Calculated properties

r2SCAN run on Ti₂CrIr₂PdAl₂ [#115] finished: EFG V_zz (Al) = -0.52 ×10²¹ V/m², η_Q(Al) = 0.77, magnitude of the Al quadrupole coupling constant = 1.85 MHz, max. NQR freq. (Al) = 0.508 MHz